Computed values

| Crystal | Symmetry | Case | Functional | Remark | Result |
|---|---|---|---|---|---|
| NbAu7 | Fm-3m | - | GGA-PBEsol | - | Hill-averaged Poisson ratio 0.436; polycrystalline longitudinal elastic wave velocity vl 3.432 km s⁻¹; shear sound speed (polycrystalline) 1.154 km s⁻¹; θD^el 151.6 K |
| AgCo | R-3m | +0.8% biaxial strain in the (0001) plane | PBEsol+DMFT | - | highest long-lived on-site d-electron moment in the paramagnetic (PM) phase 1.515 μB; maximum instantaneous local moment of a d shell 1.826 μB; quasiparticle mass enhancement 6.183 |
| HgCo2RhSc4 | R-3m | -2.4% biaxial strain in the (0001) plane | HSE12 | - | DOS within ~0.2 eV of EF 0.329 states/eV per atom; spin polarization around the Fermi energy 10.98 %; maximum local spin moment 1.844 μB |
| TiMg6O8 | Fm-3m | +2% uniaxial strain along [001], other dimensions held | HSE | doubtful | electron effective mass m* 2.85 m_0 |
| FeCoNi3 | Imm2 | - | PET-OMat-S (machine-learned potential) | - | bulk modulus 185 GPa |
| Ni4LaCaGe4 | P4/mmm | - | GGA-PBEsol | - | formation energy per atom -0.65 eV atom⁻¹ |
| ReCs3O4 | Imm2 | - | MACE-MPA-0+D3(BJ) (machine-learned potential) | without LO-TO splitting | maximum zone-center phonon frequency (no LO-TO splitting) 798 cm^-1 |
| MgRh2S4 | Fd-3m | on the lattice of MnRh2S4 | GW (G0W0 from HSE06) | - | computed VBM–CBM gap 2.04 eV |